Computed values

r2SCAN meta-GGA predicts that a (100) slab of rock-salt HfC has a r2SCAN energy change on adsorption of H$_2$ without dissociation of -0.13 eV. r2SCAN meta-GGA predicts that the (110) surface of BaPtGe (space group P213) has a r2SCAN energy change on adsorption of H$_2$ without dissociation of -0.08 eV. r2SCAN meta-GGA predicts that a (11$\bar{2}$0) slab of ordered ZnSe$_{0.75}$S$_{0.25}$ (space group R3m) has a r2SCAN energy change on adsorption of H$_2$ without dissociation of -0.06 eV. r2SCAN meta-GGA predicts that a (001) slab of La$_9$Sb$_5$O$_5$ (space group P4/n) has a r2SCAN energy change on adsorption of H$_2$ without dissociation of -0.08 eV. r2SCAN meta-GGA gives a (001) slab of MgNi$_2$O$_4$ (space group I4$_1$/amd) a r2SCAN energy change on adsorption of H$_2$ without dissociation of -0.07 eV. r2SCAN meta-GGA predicts that the (10-14) surface of Hf2CN (space group R-3m) has a r2SCAN energy change on adsorption of H$_2$ without dissociation of -0.14 eV. r2SCAN meta-GGA predicts that a (10$\bar{1}$) slab of Nb$_2$Te$_2$S (space group P2$_1$/m) has a r2SCAN energy change on adsorption of H$_2$ without dissociation of -0.13 eV. r2SCAN meta-GGA gives a (10$\bar{1}$1) slab of TiNb$_3$O$_6$ (space group R$\bar{3}$) a r2SCAN energy change on adsorption of H$_2$ without dissociation of -0.19 eV.